DFT results

We ran sX-LDA on HfSnO$_4$ in P2$_1$/m and found that its computed band gap is 4.3 eV.
When Ba$_2$La$_2$O$_2$S$_3$ in C2/m (lattice parameters set to Sr$_2$La$_2$O$_2$S$_3$ values) is calculated with HSE06, the computed smallest direct gap is 3.270 eV.
When Cu$_2$SiS$_2$Se in Imm2 is calculated with r2SCAN, the energy of formation is -0.5 eV per atom.
When Cr3Si-type Ti$_3$Pt (sheared by +4.5% between the [001] and [110] axes) is calculated with PET-OMat-S (machine-learned potential), the energy relative to the unstrained cell is 5.613 meV/atom and the shear stress is 2.645 GPa.
We ran HSE06 on the palladium zinc antimonide PdZnSb2 in P-3m1 and found that its energy of formation is -0.3 eV per atom.
We ran r2SCAN on Y$_2$InP in C2/m and found that its volume is 26 Å³ per atom.
We ran r2SCAN on Zn$_3$InGaS$_6$ in R3m and found that its volume is 21 Å³ per atom.
When Ta$_3$Nb$_5$Pt$_2$ in Amm2 (sheared by +3.6% between the [010] and [100] axes) is calculated with r2SCAN, the mean distance to the nearest neighbour is 2.755 Å, the shortest distance from Pt to its first shell of neighbours is 2.737 Å and the longest distance from Pt to its first shell of neighbours is 3.056 Å.
When Br2 Cl2 Cs2 Pt1 in Pmm2 is calculated with HISS (remark: without LO-TO splitting), the top optical phonon is 317 cm⁻¹.
When F in P6$_3$/m (pressure: 1 GPa) is calculated with r²SCAN+D3(BJ), the lowest optical phonon at the zone centre (negative if imaginary) is -72.68 cm⁻¹.
We ran rSCAN on hcp Cd (-0.75% uniaxial strain parallel to [11$\bar{2}$0]) (remark: doubtful) and found that its mean Fermi velocity is 12.46 10⁵ m/s.
When Cu2InAlOSe3 in P1 is calculated with LDA, the energy of formation is -0.7 eV per atom.
We ran r²SCAN+rVV10 on NbNi$_2$Al in P4/mmm and found that its density of states within about 0.2 eV of the Fermi level is 0.669 states/eV per atom, its mean Fermi velocity is 4.325 10⁵ m/s, its Drude plasma energy (mean over directions) is 6.168 eV, its Drude plasma energy (in the basal plane) is 6.685 eV, its resistivity times mean free path, ρλ (mean over directions) is 7.498 10⁻¹⁶ Ω m² and its resistivity times mean free path, ρλ (in the basal plane) is 6.271 10⁻¹⁶ Ω m².
When ZnAl3 in P-6m2 is calculated with BEEF-vdW, the density of states within about 0.2 eV of the Fermi level is 0.427 states/eV per atom, the mean Fermi velocity is 10.45 10⁵ m/s, the Drude plasma energy (mean over directions) is 10.80 eV, the Drude plasma energy (in the basal plane) is 10.71 eV, the Drude plasma energy (along c) is 10.97 eV and the resistivity times mean free path, ρλ (mean over directions) is 5.827 10⁻¹⁶ Ω m².
We ran r2SCAN on SrCu2Te2 in I4/mmm and found that its energy of formation is -0.7 eV per atom.
When La2Se2HF in P-6m2 is calculated with r2SCAN, the mean electron mass is 0.44 electron masses.
We ran r2SCAN on Ga$_4$In$_2$PSb$_5$ in P3m1 and found that its energy of formation is -0.2 eV per atom.
We ran HISS+SOC on CdIn$_2$GeAs$_4$ in I$\bar{4}$2m and found that its computed band gap is 0.8 eV.
We ran B3LYP+SOC on AlB3As4 in Cm and found that its computed band gap is 1.8 eV.
We ran OFR2 on Mg$_4$LaCd in P4/mmm and found that its volume is 24 Å³ per atom.
We ran BLYP on LiHfNO in Pmmn and found that its computed band gap is 2.0 eV.
When CuAl$_7$ in Cmmm is calculated with LDA, the computed band gap is 0.0 eV.
When VMo2AlN4 in P3m1 is calculated with MS1 (remark: doubtful: it includes the strain energy of another functional's geometry), the energy of formation is -0.6 eV per atom.
When MgZr$_3$N in Pm$\bar{3}$m is calculated with PBEsol (remark: without LO-TO splitting), the top optical phonon is 542 cm⁻¹.
We ran WC on TaRh$_2$Al in I4/mmm and found that its density of states within about 0.2 eV of the Fermi level is 0.465 states/eV per atom and its mean Fermi velocity is 3.625 10⁵ m/s.
We ran r²SCAN+D4 on Cs$_2$Rb$_2$AuBr$_3$ in Cmmm and found that its energy of formation is -1.6 eV per atom.
We ran r2SCAN on AgIn in C2/m and found that its density of states within about 0.2 eV of the Fermi level is 0.304 states/eV per atom and its mean Fermi velocity is 12.68 10⁵ m/s.
We ran LDA on CsPbIrH$_6$ in P3m1 and found that its energy of formation is -0.4 eV per atom.
We ran SevenNet-0+D3(BJ) (machine-learned potential) on Bi$_3$AsSe$_6$ in R3m ((0001) in-plane biaxial strain of +2%, no out-of-plane cell relaxation) and found that its energy relative to the unstrained cell is 6.724 meV/atom and its mean in-plane stress, positive in tension is 1.869 GPa.
When L12 TiRh$_3$ (-1.5% uniaxial strain parallel to [001]) is calculated with r2SCAN, the lowest optical phonon at the zone centre (negative if imaginary) is 167.4 cm⁻¹.
When ZrTiMoN3 in P312 is calculated with SCAN, the energy of formation is -1.3 eV per atom.
When Ta$_8$SiC$_3$ in P$\bar{3}$m1 is calculated with r²SCAN+SOC, the energy of formation is -0.4 eV per atom.